First-principles data

Calculations on a sheet of Hf3ZrSe8 with WC yield a valence band maximum below the vacuum level of 5.6 eV. With PBEsol, we obtain for an atomically thin sheet of GeBi2Te4 (+0.8% biaxial strain in its plane) (remark: doubtful) a valence band maximum below the vacuum level of 5.3 eV. Calculations on an atomically thin sheet of SnSeS with PBE (remark: doubtful) yield a valence band maximum below the vacuum level of 6.4 eV. With PW91, we obtain for an atomically thin sheet of GeI2 a valence band maximum below the vacuum level of 6.0 eV. Calculations on an atomically thin sheet of ScAsSe2Te with revPBE (remark: doubtful) yield a valence band maximum below the vacuum level of 4.6 eV. With PBEsol, we obtain for a sheet of PbSb2Te4 a valence band maximum below the vacuum level of 5.1 eV. Calculations on an atomically thin sheet of Bi2Te3 (bismuth telluride) (+1% biaxial strain in its plane) with SCAN yield a valence band maximum below the vacuum level of 5.6 eV. With PBEsol, we obtain for a sheet of CdZnF4 a valence band maximum below the vacuum level of 8.8 eV. Calculations on an atomically thin sheet of Sb2SeTe2 (-0.8% biaxial strain in its plane) with r²SCAN (remark: doubtful) yield a valence band maximum below the vacuum level of 4.9 eV. With PBEsol, we obtain for an atomically thin sheet of GeBi2SeTe3 (remark: doubtful) a valence band maximum below the vacuum level of 4.6 eV. With r²SCAN, we obtain for a sheet of Sc2Se2Te a valence band maximum below the vacuum level of 6.0 eV. Calculations on an atomically thin sheet of ZrSSe (on the lattice of PtSSe) with PBE yield a valence band maximum below the vacuum level of 5.7 eV. With HSE06@PBE, we obtain for an atomically thin sheet of In2SeS (+3% biaxial strain in its plane) (remark: doubtful) a valence band maximum below the vacuum level of 6.5 eV. Calculations on an atomically thin sheet of BiSbSeTe2 with PBEsol (remark: doubtful) yield a valence band maximum below the vacuum level of 5.7 eV. With HSE03, we obtain for a sheet of WSe2 (-0.5% biaxial strain in its plane) a valence band maximum below the vacuum level of 5.4 eV. Calculations on an atomically thin sheet of Sn3GeSSe7 (-1% biaxial strain in its plane) with PBEsol (remark: doubtful) yield a valence band maximum below the vacuum level of 5.8 eV.